Simulation summary

| Formula | Space group | System | Functional | Remark | Result |
|---|---|---|---|---|---|
| ZrMoN2 | P-3m1 | +1.5% biaxial strain in the (11-20) plane | GGA-PBE | - | volume 11.4 Å³ per atom |
| Ba2MnMoSe6 | I4/m | - | GGA-PBEsol | not the ground state; doubtful | volume 24.6 Å³ per atom |
| Sn2GeSi | Pmm2 | -1% biaxial strain in the (001) plane | GGA-PBE | - | lowest optical phonon at the zone centre (negative if imaginary) 56.66 cm⁻¹ |
| La2YLuO6 | P3m1 | +0.5% uniaxial strain along [0001] | AM05 | - | hole mass (harmonic mean over directions) 1.099 m_e |
| ZrWGe2 | P-6m2 | - | GGA-PBE | - | lowest optical phonon at the zone centre (negative if imaginary) 123.5 cm⁻¹ |
| BaSnNb2O6 | P4/mmm | -1% biaxial strain in the (001) plane | GGA-PBE | - | density of states within about 0.2 eV of the Fermi level 0.309 states/eV per atom |
| Mn2Ir4HgGe | R-3m | +3% biaxial strain in the (0001) plane | GGA-PBE | - | volume 15.5 Å³ per atom |
| HfZr2TiO8 | P-42m | +0.75% biaxial strain in the (001) plane | GGA-PBE | - | strain normal to the (001) plane -0.564 % |
| CrW | Cmmm | - | PET-OMat-S (machine-learned potential) | - | bulk modulus 252 GPa |
| AlB3N3P | Pmm2 | - | revPBE+D3(BJ) | - | volume 12.6 Å³ per atom |
| SnSi4Ge5 | I-4 | - | LDA | - | formation energy 0.04 eV per atom |
| Ti2VSnSe8 | P-3m1 | - | LDA | doubtful: it includes the strain energy of another functional's geometry | formation energy -0.77 eV per atom |
| Hg2Zn3SeTe4 | Imm2 | +3% biaxial strain in the (001) plane | HSEsol | - | computed band gap 0.96 eV |
| B2 CoAl | - | +1% uniaxial strain along [111] | RPBE | - | density of states within about 0.2 eV of the Fermi level 0.469 states/eV per atom; mean Fermi velocity 2.929 10⁵ m/s; energy relative to the unstrained cell 1.198 meV/atom; uniaxial stress, positive in tension 3.094 GPa |
| zinc-blende SiGe | - | - | GFN1-xTB (tight binding) | - | volume 23.1 Å³ per atom |
| Co3Ni4Cu | P4mm | -2% uniaxial strain along [100] | GGA-PBE | - | lattice constant c 14.41 Å; density 9.034 g/cm³; mean distance to the nearest neighbour 2.440 Å; shortest distance from Co to its first shell of neighbours 2.440 Å; longest distance from Co to its first shell of neighbours 2.575 Å; mean transverse strain 0.572 % |